Simulation summary

When MoTaMnO₆ (P4₂nm) is calculated with r²SCAN+U, the u_rms of Mn along c at 298 K is 0.071 Å, the u_rms of Mn perpendicular to c at 298 K is 0.080 Å, the u_rms of Ta along c at 298 K is 0.068 Å, the u_rms of Ta perpendicular to c at 298 K is 0.070 Å, the u_rms of Mo along c at 298 K is 0.060 Å and the u_rms of Mo perpendicular to c at 298 K is 0.064 Å.
When NbOBr2 (C2) (at 600 K) is calculated with r²SCAN+rVV10, the median mean free path of heat carriers is 8.4 nm, the median vg of heat-carrying phonons is 3.3 km s⁻¹ and the median τph (heat carriers) is 3.5 ps.